Simulation summary

Q: What does PBEsol give for tetragonal Ge2HfLi2 (space group I4/mmm, No. 139)?
A: The density is 7.06 g/cm³, the energy above competing phases is 124 meV/atom and the states at Fermi level is 0.49 per eV per atom.

Q: What does r2SCAN give for monoclinic Ca6F16GdNa (space group Cm, No. 8)?
A: The density is 4.02 g/cm³ and the energy above competing phases is 37 meV/atom.